DFT results

DFT-r2SCAN gives the point defect Se$_{\mathrm{O}}$ in monoclinic ZrO$_{2}$ (O site surrounded by 3 Zr atoms averaging 2.09 Å away, m$_{tot}$(q = +1) = 1 μB, m$_{tot}$(q = 0) = 0 μB) (remark: it has rearranged away from the named sites; one charge is never the lowest (negative U); such values missed their lab check) an E(q = +1, R$_{eq}$ of q = 0) − E(q = +1, R$_{eq}$ of q = +1) of 0.86 eV, a Huang–Rhys factor S for relaxation in charge state +1 from the geometry of charge state 0 of 26, an effective vibrational quantum ħΩ at charge +1 along the generalized coordinate Q between charge states +1 and 0 of 26 meV, an E(q = 0, R$_{eq}$ of q = +1) − E(q = 0, R$_{eq}$ of q = 0) of 1.06 eV, a Huang–Rhys factor S for relaxation in charge state 0 from the geometry of charge state +1 of 30 and an effective vibrational quantum ħΩ at charge 0 along the generalized coordinate Q between charge states +1 and 0 of 29 meV.
DD-r2SCAN predicts that the point defect As$_{\mathrm{Se}}$ in zinc-blende ZnSe (F$\bar{4}$3m, #216) (M$_{tot}$ = 1 μ_B at q = 0, M$_{tot}$ = 0 μ_B at q = -1) (remark: such values missed their lab check) has an E(q = 0, R$_{eq}$ of q = -1) − E(q = 0, R$_{eq}$ of q = 0) of 0.31 eV, a Huang–Rhys factor S for relaxation in charge state 0 from the geometry of charge state -1 of 18, an effective vibrational quantum ħΩ at charge 0 along the generalized coordinate Q between charge states 0 and -1 of 16 meV, an E(q = -1, R$_{eq}$ of q = 0) − E(q = -1, R$_{eq}$ of q = -1) of 0.49 eV, a Huang–Rhys factor S for relaxation in charge state -1 from the geometry of charge state 0 of 21 and an effective vibrational quantum ħΩ at charge -1 along the generalized coordinate Q between charge states 0 and -1 of 23 meV.
DD-r2SCAN predicts that the point defect B$_{\mathrm{N}}$ in BN (F$\bar{4}$3m, #216) (M$_{tot}$ = 1 μ_B at q = +1, M$_{tot}$ = 2 μ_B at q = 0) (remark: the spin is unsure; such values missed their lab check) has an E(q = +1, R$_{eq}$ of q = 0) − E(q = +1, R$_{eq}$ of q = +1) of 0.83 eV, a Huang–Rhys factor S for relaxation in charge state +1 from the geometry of charge state 0 of 8.8, an effective vibrational quantum ħΩ at charge +1 along the generalized coordinate Q between charge states +1 and 0 of 86 meV, an E(q = 0, R$_{eq}$ of q = +1) − E(q = 0, R$_{eq}$ of q = 0) of 1.36 eV, a Huang–Rhys factor S for relaxation in charge state 0 from the geometry of charge state +1 of 12 and an effective vibrational quantum ħΩ at charge 0 along the generalized coordinate Q between charge states +1 and 0 of 112 meV.
DFT-HSE06 gives the point defect Tc$_{\mathrm{Ti}}$ in rutile TiO$_{2}$ (M$_{tot}$ = 3 μ_B at q = 0, M$_{tot}$ = 2 μ_B at q = -1) (remark: depends on the cell's size; from an extrapolated curve; such values missed their lab check) an E(q = -1, R$_{eq}$ of q = 0) − E(q = -1, R$_{eq}$ of q = -1) of 0.82 eV and a Huang–Rhys factor S for relaxation in charge state -1 from the geometry of charge state 0 of 20.
DD-r2SCAN gives the Cu$_{\mathrm{i}}$–Sc$_{\mathrm{Hf}}$ center in monoclinic HfO$_{2}$ (M$_{tot}$ = 1 μ_B at q = -1, M$_{tot}$ = 0 μ_B at q = -2) (remark: one charge is never the lowest (negative U); such values missed their lab check) an E(q = -1, R$_{eq}$ of q = -2) − E(q = -1, R$_{eq}$ of q = -1) of 1.02 eV, a Huang–Rhys factor S for relaxation in charge state -1 from the geometry of charge state -2 of 28, an effective vibrational quantum ħΩ at charge -1 along the generalized coordinate Q between charge states -1 and -2 of 30 meV, an E(q = -2, R$_{eq}$ of q = -1) − E(q = -2, R$_{eq}$ of q = -2) of 0.97 eV, a Huang–Rhys factor S for relaxation in charge state -2 from the geometry of charge state -1 of 25 and an effective vibrational quantum ħΩ at charge -2 along the generalized coordinate Q between charge states -1 and -2 of 32 meV.
DFT-HSE06 predicts that the V$_{\mathrm{O}}$–Y$_{\mathrm{Zr}}$ center in ordered Hf$_{0.5}$Zr$_{0.5}$O$_{2}$ (Pc, #7) (O site, CN = 1 Hf + 2 Zr, ⟨d⟩ = 2.11 Å, M = 1 μB (q = +2) and 0 μB (q = +1)) (remark: from an extrapolated curve; such values missed their lab check) has an E(q = +2, R$_{eq}$ of q = +1) − E(q = +2, R$_{eq}$ of q = +2) of 1.04 eV and a Huang–Rhys factor S for relaxation in charge state +2 from the geometry of charge state +1 of 31.
DFT-r2SCAN gives the point defect Au$_{\mathrm{Ge}}$ in tetragonal GeO$_{2}$ (M$_{tot}$ = 1 μ_B at q = 0, M$_{tot}$ = 2 μ_B at q = -1) (remark: such values missed their lab check) an E(q = 0, R$_{eq}$ of q = -1) − E(q = 0, R$_{eq}$ of q = 0) of 0.99 eV, a Huang–Rhys factor S for relaxation in charge state 0 from the geometry of charge state -1 of 14, an effective vibrational quantum ħΩ at charge 0 along the generalized coordinate Q between charge states 0 and -1 of 66 meV, an E(q = -1, R$_{eq}$ of q = 0) − E(q = -1, R$_{eq}$ of q = -1) of 1.09 eV, a Huang–Rhys factor S for relaxation in charge state -1 from the geometry of charge state 0 of 16 and an effective vibrational quantum ħΩ at charge -1 along the generalized coordinate Q between charge states 0 and -1 of 64 meV.
HISS predicts that the point defect Cu$_{\mathrm{Si}}$ in 3C-SiC (M$_{tot}$ = 2 μ_B at q = +1, M$_{tot}$ = 3 μ_B at q = 0) (remark: the spin is unsure; such values missed their lab check) has an E(q = +1, R$_{eq}$ of q = 0) − E(q = +1, R$_{eq}$ of q = +1) of 0.22 eV, a Huang–Rhys factor S for relaxation in charge state +1 from the geometry of charge state 0 of 3.5, an effective vibrational quantum ħΩ at charge +1 along the generalized coordinate Q between charge states +1 and 0 of 51 meV, an E(q = 0, R$_{eq}$ of q = +1) − E(q = 0, R$_{eq}$ of q = 0) of 0.24 eV, a Huang–Rhys factor S for relaxation in charge state 0 from the geometry of charge state +1 of 3.6 and an effective vibrational quantum ħΩ at charge 0 along the generalized coordinate Q between charge states +1 and 0 of 54 meV.
DFT-r2SCAN gives Os on Ti's site in tetragonal SrTiO3 (I4/mcm) (net spin 3 μB at charge +1 and 2 μB at charge 0) (remark: depends on the cell's size; may include a distortion of the host itself; such values missed their lab check) an E(q = +1, R$_{eq}$ of q = 0) − E(q = +1, R$_{eq}$ of q = +1) of 0.67 eV, a Huang–Rhys factor S for relaxation in charge state +1 from the geometry of charge state 0 of 15, an effective vibrational quantum ħΩ at charge +1 along the generalized coordinate Q between charge states +1 and 0 of 30 meV, an E(q = 0, R$_{eq}$ of q = +1) − E(q = 0, R$_{eq}$ of q = 0) of 0.59 eV, a Huang–Rhys factor S for relaxation in charge state 0 from the geometry of charge state +1 of 13 and an effective vibrational quantum ħΩ at charge 0 along the generalized coordinate Q between charge states +1 and 0 of 29 meV.
DFT-HSE06 gives the Li$_{\mathrm{i}}$–C$_{\mathrm{O}}$ center in alpha-quartz SiO$_{2}$ (P3$_{2}$21, #154) (total magnetic moment 2 μB for q = +1 and 1 μB for q = 0, metastable configuration at q = 0) (remark: the pair isn't bound at some charges; such values missed their lab check) an E(q = +1, R$_{eq}$ of q = 0) − E(q = +1, R$_{eq}$ of q = +1) of 1.32 eV, a Huang–Rhys factor S for relaxation in charge state +1 from the geometry of charge state 0 of 23, an effective vibrational quantum ħΩ at charge +1 along the generalized coordinate Q between charge states +1 and 0 of 48 meV, an E(q = 0, R$_{eq}$ of q = +1) − E(q = 0, R$_{eq}$ of q = 0) of 1.37 eV, a Huang–Rhys factor S for relaxation in charge state 0 from the geometry of charge state +1 of 23 and an effective vibrational quantum ħΩ at charge 0 along the generalized coordinate Q between charge states +1 and 0 of 51 meV.
DFT-r2SCAN predicts that the V$_{\mathrm{Ga}}$–Zn$_{\mathrm{Ga}}$ center in alpha-GaN (total magnetic moment 2 μB for q = -2 and 1 μB for q = -3, metastable configuration at q = -3) (remark: the pair isn't bound at some charges; such values missed their lab check) has an E(q = -2, R$_{eq}$ of q = -3) − E(q = -2, R$_{eq}$ of q = -2) of 0.38 eV, a Huang–Rhys factor S for relaxation in charge state -2 from the geometry of charge state -3 of 8.5, an effective vibrational quantum ħΩ at charge -2 along the generalized coordinate Q between charge states -2 and -3 of 33 meV, an E(q = -3, R$_{eq}$ of q = -2) − E(q = -3, R$_{eq}$ of q = -3) of 0.50 eV, a Huang–Rhys factor S for relaxation in charge state -3 from the geometry of charge state -2 of 11 and an effective vibrational quantum ħΩ at charge -3 along the generalized coordinate Q between charge states -2 and -3 of 39 meV.
DFT-r2SCAN gives Sn on In's site next to Zn on Ga's site in InGaZnO4 (P2/m) (with its cations ordered, on the In site with 6 O neighbours at a mean 2.19 Å, net spin 1 μB at charge +1 and 0 μB at charge 0) (remark: one charge would lose its carrier to a band; from an extrapolated curve; such values missed their lab check) an E(q = +1, R$_{eq}$ of q = 0) − E(q = +1, R$_{eq}$ of q = +1) of 0.34 eV and a Huang–Rhys factor S for relaxation in charge state +1 from the geometry of charge state 0 of 6.6.
DFT-r2SCAN predicts that the point defect V$_{\mathrm{As}}$ in B3 AlAs (M$_{tot}$ = 0 μ_B at q = +3, M$_{tot}$ = 1 μ_B at q = +2) (remark: one charge is never the lowest (negative U); such values missed their lab check) has an E(q = +3, R$_{eq}$ of q = +2) − E(q = +3, R$_{eq}$ of q = +3) of 0.55 eV, a Huang–Rhys factor S for relaxation in charge state +3 from the geometry of charge state +2 of 28, an effective vibrational quantum ħΩ at charge +3 along the generalized coordinate Q between charge states +3 and +2 of 19 meV, an E(q = +2, R$_{eq}$ of q = +3) − E(q = +2, R$_{eq}$ of q = +2) of 0.45 eV, a Huang–Rhys factor S for relaxation in charge state +2 from the geometry of charge state +3 of 23 and an effective vibrational quantum ħΩ at charge +2 along the generalized coordinate Q between charge states +3 and +2 of 19 meV.
DFT-r2SCAN gives the H$_{\mathrm{i}}$–H$_{\mathrm{i}}$ center in β-Si$_{3}$N$_{4}$ (M$_{tot}$ = 0 μ_B at q = +2, M$_{tot}$ = 1 μ_B at q = +1) (remark: one charge is never the lowest (negative U); the pair isn't bound at some charges; from an extrapolated curve; such values missed their lab check) an E(q = +1, R$_{eq}$ of q = +2) − E(q = +1, R$_{eq}$ of q = +1) of 2.15 eV.
DD-r2SCAN gives Al on Si's site next to Ga on Si's site in diamond cubic Si (Fd-3m) (net spin 0 μB at charge 0 and 1 μB at charge -1) (remark: such values missed their lab check) an E(q = 0, R$_{eq}$ of q = -1) − E(q = 0, R$_{eq}$ of q = 0) of 0.16 eV, a Huang–Rhys factor S for relaxation in charge state 0 from the geometry of charge state -1 of 8.2, an effective vibrational quantum ħΩ at charge 0 along the generalized coordinate Q between charge states 0 and -1 of 19 meV, an E(q = -1, R$_{eq}$ of q = 0) − E(q = -1, R$_{eq}$ of q = -1) of 0.26 eV, a Huang–Rhys factor S for relaxation in charge state -1 from the geometry of charge state 0 of 8.9 and an effective vibrational quantum ħΩ at charge -1 along the generalized coordinate Q between charge states 0 and -1 of 29 meV.
DD-r2SCAN gives the point defect Re$_{\mathrm{Zn}}$ in zincite (ZnO) (M$_{tot}$ = 1 μ_B at q = +4, M$_{tot}$ = 2 μ_B at q = +3) (remark: an unsure charge correction; such values missed their lab check) an E(q = +4, R$_{eq}$ of q = +3) − E(q = +4, R$_{eq}$ of q = +4) of 0.99 eV, a Huang–Rhys factor S for relaxation in charge state +4 from the geometry of charge state +3 of 32, an effective vibrational quantum ħΩ at charge +4 along the generalized coordinate Q between charge states +4 and +3 of 27 meV, an E(q = +3, R$_{eq}$ of q = +4) − E(q = +3, R$_{eq}$ of q = +3) of 1.08 eV, a Huang–Rhys factor S for relaxation in charge state +3 from the geometry of charge state +4 of 34 and an effective vibrational quantum ħΩ at charge +3 along the generalized coordinate Q between charge states +4 and +3 of 28 meV.